When intermetallic TiPdPtGa (space group F4̄3m, no. 216) is calculated with r2SCAN meta-GGA, the electrons per atom (filled shells, Ga 4s) is 1.2, the band centre from the Fermi level (filled shells, Ga 4s) is -7.56 eV, the electrons per atom (filled shells, Ga 4p) is 2.5 and the band centre from the Fermi level (filled shells, Ga 4p) is -3.97 eV. We ran r2SCAN + SOC on scandium zirconate (space group P1, no. 1) and found that its valence spin splitting is 4 meV and its conduction spin splitting is 1 meV. When Ti3In (space group Pm-3n) is calculated with r2SCAN meta-GGA, the absorption of a small sphere in water (400 to 700 nm) is 17 μm²/μm³ and the absorption of a small sphere in water (700 to 1350 nm) is 4.5 μm²/μm³. When copper manganese protactinium oxide (Cu₂MnPaO₆) (space group P1, no. 1) is calculated with r2SCAN+U, the hole mass (at 18° from [1−11]) is 1.7 m_e, the hole mass (at 16° from b) is 3.5 m_e and the hole mass (at 5° from [10−1]) is 26 m_e. We ran HSE06 hybrid DFT on Mn₃O₂F₆ (space group P1̄, no. 2) and found that its calculated least direct gap is 1.64 eV. When intermetallic Y₄PdAl₃ (space group P4/mmm, no. 123) is calculated with r2SCAN meta-GGA, the reflectance (450 nm) is 55 %, the reflectance (550 nm) is 59 %, the reflectance (633 nm) is 61 % and the reflectance (650 nm) is 61 %. We ran r2SCAN meta-GGA on intermetallic Zr₃TaFe₄ (space group P4/mmm, no. 123) and found that its calculated band gap is 0.00 eV. When titanium vanadium nitride (TiVN) (space group P4/nmm, no. 129) is calculated with HSE06 hybrid DFT, the calculated band gap is 0.00 eV. When intermetallic CaMgIn₂ (space group Fm3̄m, no. 225) is calculated with r2SCAN meta-GGA, the mean Bader charge (Ca) is 1.28 e, the mean Bader charge (Mg) is 1.42 e and the mean Bader charge (In) is -1.35 e. When intermetallic FeRh₂Zn (space group P4/mmm, no. 123) is calculated with r2SCAN meta-GGA, the nearest neighbours (Fe–Rh) is 2.58 Å and the nearest neighbours (Rh–Zn) is 2.58 Å. When intermetallic Mg₂Ag₄Sn (space group Immm, no. 71) is calculated with r2SCAN meta-GGA, the interband ε2 (3 eV) is 7.7 and the interband ε2 (5 eV) is 3.1. When lead tin bromide (PbSn₂Br₆) (space group R3̄m, no. 166) is calculated with r2SCAN+rVV10 shifted to the HSE06 gap, the refractive index at long wavelengths is 2.27, the electronic permittivity is 5.17, the refractive index at 589 nm is 2.41, the birefringence at long wavelengths is 0.080, the birefringence at 589 nm is 0.087 and the Abbe number is 12. We ran r2SCAN+rVV10 shifted to the HSE06 gap on C₁₂H₁₃BrO₂ (space group C2, no. 5) and found that its refractive index at 589 nm (nearly perpendicular to the bc plane) is 1.62, its refractive index at 589 nm (along b) is 1.76 and its refractive index at 589 nm (at 9° from c) is 1.87. When Y2SnSi (space group Amm2) is calculated with r2SCAN meta-GGA, the states at Fermi level with spin-orbit coupling is 0.46 per eV per atom. We ran r2SCAN+rVV10 on intermetallic SrPdBi (space group P6₃/mmc, no. 194) and found that its permittivity at 633 nm (ε1) is 3.9 and its permittivity at 633 nm (ε2) is 12. When Ag2Au6Sn (space group C2/m) is calculated with r2SCAN meta-GGA, the resistivity times mean free path along worst axis is 16.6 ×10⁻¹⁶ Ω m². We ran r2SCAN+U shifted to the HSE06 gap on barium vanadium oxide (Ba₂V₃O₉) (space group P2₁, no. 4) and found that its refractive index at 589 nm (nearly perpendicular to the bc plane) is 1.97, its refractive index at 589 nm (along b) is 2.02 and its refractive index at 589 nm (at 3° from c) is 2.04. We ran r2SCAN+U on Li₂CoCO₇S (space group P2₁/m, no. 11) and found that its net moment is 0.00 μB/atom. We ran r2SCAN+rVV10 on indium gallium selenide (InGaSe₃) (space group C2/m, no. 12) and found that its calculated least direct gap is 1.01 eV. We ran r2SCAN meta-GGA on intermetallic YPt₂In₅ (space group Immm, no. 71) and found that its mean Bader basin volume (Y) is 17.8 Å³, its mean Bader basin volume (Pt) is 26.8 Å³ and its mean Bader basin volume (In) is 21.3 Å³. We ran r2SCAN meta-GGA on intermetallic Sr₂AgGa (space group P4/mmm, no. 123) and found that its colour CIELAB (L*) is 80, its colour CIELAB (a*) is 1, its colour CIELAB (b*) is 6 and its colour CIELAB (C*) is 6. We ran r2SCAN meta-GGA on Y₂Ge₂Bi (space group P4/mbm, no. 127) and found that its plasma frequency is 3.74 eV, its rms Fermi velocity is 5.31 ×10⁵ m/s, its resistivity times mean free path is 20.1 ×10⁻¹⁶ Ω m², its lowest plasma frequency is 3.32 eV, its highest plasma frequency is 4.47 eV and its resistivity times mean free path along best axis is 16.0 ×10⁻¹⁶ Ω m². When NO₂OsF₆ (space group Cmmm, no. 65) is calculated with r2SCAN+rVV10, the net moment is 0.00 μB/atom. We ran r2SCAN meta-GGA on yttrium scandium nitride (Y₂ScN₃) (space group Immm, no. 71) and found that its distance to the next valence band is 0.00 eV. We ran HSE06 hybrid DFT on rubidium vanadium bromide (Rb₃V₂Br₉) (space group P6₃/mmc, no. 194) and found that its calculated least direct gap is 2.36 eV. When yttrium scandium sulfide (YSc₄S₄) (space group C2/m, no. 12) is calculated with r2SCAN meta-GGA, the interband ε2 (0.5 eV) is 53, the interband ε2 (0.75 eV) is 37, the interband ε2 (1 eV) is 35, the interband ε2 (1.25 eV) is 34, the interband ε2 (1.5 eV) is 22 and the interband ε2 (2 eV) is 9.5. We ran r2SCAN meta-GGA on intermetallic Rh₄PdAl₅ (space group P4/mmm, no. 123) and found that its resistivity times mean free path along worst axis is 18.9 ×10⁻¹⁶ Ω m². When intermetallic SrCu₃Al₂ (space group Cmcm, no. 63) is calculated with r2SCAN meta-GGA, the interband ε2 (0.5 eV) is 85, the interband ε2 (0.75 eV) is 39, the interband ε2 (1 eV) is 32, the interband ε2 (1.25 eV) is 26, the interband ε2 (1.5 eV) is 22 and the interband ε2 (2 eV) is 17. When Cs2CrCl4 (space group Cmce) is calculated with r2SCAN+U+rVV10 shifted to the HSE06 gap, the refractive index at 589 nm (along a) is 1.70, the refractive index at 589 nm (along b) is 1.86 and the refractive index at 589 nm (along c) is 1.86. We ran r2SCAN+U+rVV10 on rubidium manganese bromide (Rb₃MnBr₇) (space group P4/mbm, no. 127) and found that its magnetisation is 0.095 T. When Sr4IrZn (space group C2/c) is calculated with r2SCAN meta-GGA, the mean Bader basin volume (Sr) is 27.5 Å³, the mean Bader basin volume (Ir) is 41.8 Å³ and the mean Bader basin volume (Zn) is 59.2 Å³. When intermetallic Zr₅Mn₄Ni (space group P4/mmm, no. 123) is calculated with r2SCAN meta-GGA, the mean Bader charge (Zr) is 0.86 e, the mean Bader charge (Mn) is -0.75 e and the mean Bader charge (Ni) is -1.34 e.